Computed values

According to RPA@r²SCAN, tetragonal Hf2 Pb1 Pt1 [#123] has a formation energy referenced to the Pm-3m phases of Hf<sub>3</sub>Pb and Pt<sub>3</sub>Pb of -286.7 meV per atom. According to LDA, tetragonal Hf1 Pb1 Pt2 [#123] (remark: doubtful: it includes the strain energy of another functional's geometry) has a formation energy referenced to the Pm-3m phases of Hf<sub>3</sub>Pb and Pt<sub>3</sub>Pb of -308.2 meV per atom. According to PET-OMat-S (machine-learned potential), HfPt5Pb2 [I4/mmm] (remark: doubtful: the cell and its end members may not have kept one structure) has a formation energy referenced to the Pm-3m phases of Hf<sub>3</sub>Pb and Pt<sub>3</sub>Pb of -219.6 meV per atom.